{"compound": "amorphous indium gallium zinc oxide with an atomic ratio of In:Ga:Zn = 5:1:3", "system": "In atom (bonded to 5 O; to 6 O without the defect; 2.17 Å from the defect) at an O vacancy (charge 0; the missing O was bonded to 3 In and 1 Zn; nearest metals Zn at 1.7 Å, In at 2.0 Å, In at 2.2 Å, In at 2.8 Å and Zn at 3.0 Å)", "method": "HSE06 on r2SCAN geometries", "remark": "such values missed their lab check, which had only other elements; a learned potential made the glass; it may ionize in a larger cell", "¹¹⁵In quadrupole coupling C_Q (eQV_zz/h) [MHz]": 146}
{"compound": "amorphous In-Ga-O with In:Ga = 2:1", "system": "In atom (bonded to 5 O at 2.00 to 2.39 Å), sample 4, generated by quenching, no defect introduced", "method": "LAK on r2SCAN geometries", "remark": "such values missed their lab check, which had only other elements; a learned potential made the glass", "¹¹⁵In quadrupole coupling C_Q (eQV_zz/h) [MHz]": 313}
{"compound": "amorphous indium gallium zinc oxide with an atomic ratio of In:Ga:Zn = 2:1:3", "system": "In atom (bonded to 5 O at 2.06 to 2.21 Å), sample 7, generated by quenching, no defect introduced", "method": "r2SCAN with semicore states", "remark": "such values missed their lab check, which had only other elements; a learned potential made the glass; the sign means little, as η is near 1", "¹¹⁵In quadrupole coupling C_Q (eQV_zz/h) [MHz]": 224}
{"compound": "amorphous indium gallium zinc oxide with an atomic ratio of In:Ga:Zn = 10:1:1", "system": "In atom (neighbours O at 2.09, 2.11, 2.19, 2.25, 2.26 and 2.37 Å; nearest metal Zn at 3.05 Å; 3.0 Å from the defect) at interstitial H (charge +1; as a hydroxyl; nearest metals Zn at 2.5 Å, In at 2.8 Å, In at 2.9 Å, In at 2.9 Å and In at 3.0 Å)", "method": "LAK on r2SCAN geometries", "remark": "such values missed their lab check, which had only other elements; a learned potential made the glass", "¹¹⁵In quadrupole coupling C_Q (eQV_zz/h) [MHz]": -157, "EFG asymmetry parameter η": 0.53}
{"compound": "amorphous In-Ga-O with In:Ga = 1:2", "system": "In atom (bonded to 6 O at 2.08 to 2.38 Å), sample 8, generated by quenching, no defect introduced", "method": "r2SCAN with semicore states", "remark": "such values missed their lab check, which had only other elements; a learned potential made the glass", "¹¹⁵In quadrupole coupling C_Q (eQV_zz/h) [MHz]": 217}
{"compound": "amorphous In-Zn oxide (In:Zn = 2:1)", "system": "In atom (bonded to 6 O at 2.17 to 2.42 Å), defect-free, quenched sample 7", "method": "LAK on r2SCAN geometries", "remark": "such values missed their lab check, which had only other elements; a learned potential made the glass", "¹¹⁵In quadrupole coupling C_Q (eQV_zz/h) [MHz]": -152}
{"compound": "amorphous indium gallium zinc oxide with an atomic ratio of In:Ga:Zn = 2:3:1", "system": "In atom (bonded to 6 O; to 5 O without the defect; 3.58 Å from the defect) at interstitial H (charge +1; as a hydroxyl; nearest metals Ga at 2.5 Å, In at 2.6 Å, In at 2.6 Å, In at 2.8 Å and Zn at 3.2 Å)", "method": "HSE06 on r2SCAN geometries", "remark": "such values missed their lab check, which had only other elements; a learned potential made the glass; includes a lasting rearrangement of the glass", "¹¹⁵In quadrupole coupling C_Q (eQV_zz/h) [MHz]": 259}
{"compound": "amorphous InGaZnO4 (cooled at 3 K/ps)", "system": "In atom (bonded to 5 O; 2.68 Å from the defect) at interstitial H (charge +1; as a hydroxyl; nearest metals Ga at 2.2 Å, Zn at 2.4 Å, Zn at 2.4 Å, Zn at 2.5 Å and In at 2.7 Å)", "method": "LAK on r2SCAN geometries", "remark": "such values missed their lab check, which had only other elements; a learned potential made the glass", "¹¹⁵In quadrupole coupling C_Q (eQV_zz/h) [MHz]": 284}
{"compound": "amorphous In-Ga-O with In:Ga = 3:1", "system": "In atom (bonded to 5 O and 1 H; to 6 O without the defect; 2.36 Å from the defect) at an O vacancy with one H 3.6 Å away (charge -1; as H on metal; the missing O was bonded to 3 In and 1 Ga; the metals nearest to the vacant site are Ga at 1.3 Å, In at 1.7 Å, In at 2.6 Å, In at 2.6 Å and In at 3.7 Å)", "method": "LAK on r2SCAN geometries", "remark": "such values missed their lab check, which had only other elements; a learned potential made the glass; metals trap two of the electrons, and in HSE06 such forms are almost never as stable as charge +1", "¹¹⁵In quadrupole coupling C_Q (eQV_zz/h) [MHz]": 168}
{"compound": "amorphous indium gallium zinc oxide with an atomic ratio of In:Ga:Zn = 1:4:1", "system": "In atom (bonded to 6 O; 3.41 Å from the defect) at an O vacancy holding one H (charge +1; as H on metal; the missing O was bonded to 1 In and 2 Ga; nearest metals Ga at 2.0 Å, In at 2.1 Å, Ga at 2.2 Å, Ga at 3.1 Å and In at 3.6 Å)", "method": "r²SCAN", "remark": "such values missed their lab check, which had only other elements; a learned potential made the glass", "¹¹⁵In quadrupole coupling C_Q (eQV_zz/h) [MHz]": -113, "EFG asymmetry parameter η": 0.83}
{"compound": "amorphous indium gallium zinc oxide with an atomic ratio of In:Ga:Zn = 2:1:2", "system": "In atom (bonded to 6 O; 3.06 Å from the defect) at interstitial H (charge -1; as a hydroxyl; nearest metals Zn at 2.5 Å, In at 2.8 Å, In at 3.0 Å, In at 3.1 Å and Zn at 3.2 Å)", "method": "HSE06 on r2SCAN geometries", "remark": "such values missed their lab check, which had only other elements; a learned potential made the glass; metals trap two of the electrons, and in HSE06 such forms are almost never as stable as charge +1", "¹¹⁵In quadrupole coupling C_Q (eQV_zz/h) [MHz]": 205}
{"compound": "amorphous In-Ga-O with In:Ga = 1:1", "system": "In atom (bonded to 5 O; to 6 O without the defect; 2.25 Å from the defect) at an O vacancy (charge 0; the missing O was bonded to 3 In and 1 Ga; nearest metals In at 1.7 Å, Ga at 1.8 Å, In at 2.2 Å, In at 2.6 Å and Ga at 3.0 Å)", "method": "HSE06 on r2SCAN geometries", "remark": "such values missed their lab check, which had only other elements; a learned potential made the glass; the sign means little, as η is near 1", "¹¹⁵In quadrupole coupling C_Q (eQV_zz/h) [MHz]": -241}
{"compound": "amorphous In-Ga-Zn oxide (In:Ga:Zn = 4:1:1)", "system": "In atom (bonded to 5 O; 3.44 Å from the defect) at an O vacancy with one H 3.7 Å away (charge -1; as H on metal; the missing O was bonded to 4 In; the metals nearest to the vacant site are Ga at 1.7 Å, In at 1.7 Å, In at 1.8 Å, In at 3.2 Å and Zn at 3.6 Å)", "method": "LAK on r2SCAN geometries", "remark": "such values missed their lab check, which had only other elements; a learned potential made the glass; it may ionize in a larger cell; metals trap two of the electrons, and in HSE06 such forms are almost never as stable as charge +1", "¹¹⁵In quadrupole coupling C_Q (eQV_zz/h) [MHz]": 168}
{"compound": "amorphous In-Zn-O with In:Zn = 1:2", "system": "In atom (bonded to 5 O; 3.64 Å from the defect) at interstitial H (charge +1; as a hydroxyl; nearest metals Zn at 2.3 Å, Zn at 2.4 Å, In at 2.5 Å, Zn at 2.5 Å and Zn at 2.6 Å)", "method": "LAK on r2SCAN geometries", "remark": "such values missed their lab check, which had only other elements; a learned potential made the glass", "¹¹⁵In quadrupole coupling C_Q (eQV_zz/h) [MHz]": 114}
{"compound": "amorphous In-Zn-O with In:Zn = 5:1", "system": "In atom (bonded to 6 O; 3.46 Å from the defect) at interstitial H (charge -1; as H on metal; nearest metals In at 1.7 Å, In at 2.5 Å, In at 3.1 Å, In at 3.3 Å and In at 3.4 Å)", "method": "r²SCAN", "remark": "such values missed their lab check, which had only other elements; a learned potential made the glass; usually not the lowest form at this charge; includes a lasting rearrangement of the glass", "¹¹⁵In quadrupole coupling C_Q (eQV_zz/h) [MHz]": 257, "EFG asymmetry parameter η": 0.87}
{"compound": "amorphous In-Ga-O with In:Ga = 1:5", "system": "In atom (bonded to 5 O; 3.95 Å from the defect) at interstitial H (charge +1; as a hydroxyl; nearest metals Ga at 2.3 Å, Ga at 2.5 Å, In at 2.5 Å, Ga at 2.6 Å and Ga at 3.0 Å)", "method": "LAK on r2SCAN geometries", "remark": "such values missed their lab check, which had only other elements; a learned potential made the glass", "¹¹⁵In quadrupole coupling C_Q (eQV_zz/h) [MHz]": 290}
{"compound": "amorphous In-Ga-Zn oxide (In:Ga:Zn = 1:2:1)", "system": "In atom (with a share of the trapped electrons; neighbours O at 2.21, 2.25, 2.30, 2.31 and 2.32 Å; nearest metal Ga at 2.75 Å; 1.69 Å from the defect) at an O vacancy with one H 2.3 Å away (charge -1; as H on metal; the missing O was bonded to 1 In, 2 Ga and 1 Zn; the metals nearest to the vacant site are Ga at 1.6 Å, In at 1.7 Å, Ga at 2.5 Å, Zn at 2.6 Å and In at 3.7 Å)", "method": "LAK on r2SCAN geometries", "remark": "such values missed their lab check, which had only other elements; a learned potential made the glass; metals trap two of the electrons, and in HSE06 such forms are almost never as stable as charge +1", "¹¹⁵In quadrupole coupling C_Q (eQV_zz/h) [MHz]": -194, "EFG asymmetry parameter η": 0.34}
{"compound": "amorphous In-Zn oxide (In:Zn = 1:3)", "system": "In atom (bonded to 5 O; 2.96 Å from the defect) at interstitial H (charge +1; as a hydroxyl; nearest metals Zn at 2.4 Å, Zn at 2.4 Å, Zn at 2.5 Å, Zn at 2.5 Å and In at 3.0 Å)", "method": "HSE06 on r2SCAN geometries", "remark": "such values missed their lab check, which had only other elements; a learned potential made the glass; includes a lasting rearrangement of the glass", "¹¹⁵In quadrupole coupling C_Q (eQV_zz/h) [MHz]": -292}
{"compound": "amorphous In-Ga-Zn oxide (In:Ga:Zn = 3:1:1)", "system": "In atom (bonded to 5 O; 3.82 Å from the defect) at interstitial H (charge -1; as H on metal; nearest metals Zn at 1.6 Å, In at 2.3 Å, In at 2.6 Å, Zn at 3.7 Å and Ga at 3.7 Å)", "method": "LAK on r2SCAN geometries", "remark": "such values missed their lab check, which had only other elements; a learned potential made the glass; usually not the lowest form at this charge; includes a lasting rearrangement of the glass", "¹¹⁵In quadrupole coupling C_Q (eQV_zz/h) [MHz]": -196}
{"compound": "amorphous In₂O₃ (a-In₂O₃)", "system": "In atom (neighbours O at 2.02, 2.06, 2.06, 2.15 and 2.47 Å; nearest metal In at 3.31 Å; 3.27 Å from the defect) at interstitial H (charge +1; as a hydroxyl; nearest metals In at 2.6 Å, In at 2.7 Å, In at 3.1 Å, In at 3.3 Å and In at 3.4 Å)", "method": "r²SCAN", "remark": "such values missed their lab check, which had only other elements; a learned potential made the glass; includes a lasting rearrangement of the glass", "¹¹⁵In quadrupole coupling C_Q (eQV_zz/h) [MHz]": 246, "EFG asymmetry parameter η": 0.82}
{"compound": "amorphous indium gallium zinc oxide with an atomic ratio of In:Ga:Zn = 3:2:1", "system": "In atom (bonded to 5 O at 2.10 to 2.39 Å), sample 8, generated by quenching, no defect introduced", "method": "r2SCAN with semicore states", "remark": "such values missed their lab check, which had only other elements; a learned potential made the glass", "¹¹⁵In quadrupole coupling C_Q (eQV_zz/h) [MHz]": 170}
{"compound": "amorphous indium gallium zinc oxide with an atomic ratio of In:Ga:Zn = 1:1:2", "system": "In atom (bonded to 6 O; 3.74 Å from the defect) at an O vacancy (charge 0; the missing O was bonded to 1 In, 1 Ga and 2 Zn; nearest metals Zn at 1.8 Å, In at 1.9 Å, Zn at 1.9 Å, Ga at 2.5 Å and Zn at 3.4 Å)", "method": "LAK on r2SCAN geometries", "remark": "such values missed their lab check, which had only other elements; a learned potential made the glass", "¹¹⁵In quadrupole coupling C_Q (eQV_zz/h) [MHz]": 156}
{"compound": "amorphous indium gallium zinc oxide with an atomic ratio of In:Ga:Zn = 4:2:3", "system": "In atom (with a share of the trapped electrons; neighbours O at 2.08, 2.15 and 2.16 Å; nearest metal In at 2.83 Å; 4.87 Å from the defect) at interstitial H (charge -1; as a hydroxyl; nearest metals Zn at 2.4 Å, In at 2.7 Å, In at 2.8 Å, In at 2.8 Å and Ga at 3.4 Å)", "method": "HSE06 on r2SCAN geometries", "remark": "such values missed their lab check, which had only other elements; a learned potential made the glass; it may ionize in a larger cell; metals trap two of the electrons, and in HSE06 such forms are almost never as stable as charge +1; includes a lasting rearrangement of the glass", "¹¹⁵In quadrupole coupling C_Q (eQV_zz/h) [MHz]": 302, "EFG asymmetry parameter η": 0.82}
{"compound": "amorphous In-Zn-O with In:Zn = 1:5", "system": "In atom (bonded to 5 O; 3.05 Å from the defect) at an O vacancy holding two H (charge 0; as two H on metals; the missing O was bonded to 2 In and 2 Zn; nearest metals Zn at 1.9 Å, In at 2.2 Å, In at 2.5 Å, Zn at 2.7 Å and Zn at 3.6 Å)", "method": "HSE06 on r2SCAN geometries", "remark": "such values missed their lab check, which had only other elements; a learned potential made the glass", "¹¹⁵In quadrupole coupling C_Q (eQV_zz/h) [MHz]": 368}
{"compound": "amorphous indium gallium zinc oxide with an atomic ratio of In:Ga:Zn = 2:1:1", "system": "In atom (bonded to 5 O; 2.74 Å from the defect) at an O vacancy holding two H (charge 0; as two H on metals; the missing O was bonded to 3 In; nearest metals In at 1.9 Å, In at 2.1 Å, In at 2.3 Å, In at 3.1 Å and Ga at 3.4 Å)", "method": "LAK on r2SCAN geometries", "remark": "such values missed their lab check, which had only other elements; a learned potential made the glass", "¹¹⁵In quadrupole coupling C_Q (eQV_zz/h) [MHz]": -224}